DFT results

Ga₃AlP₄ [P-43m, #215], Sc(Al) defect, an ordered alloy
functional: DD-RSH-CAM
only stable charge state q: 0.00 e

InAl3P4 [P-43m], Gd on Al's site, an ordered alloy
functional: DD-RSH-CAM
only stable charge state q: 0.00 e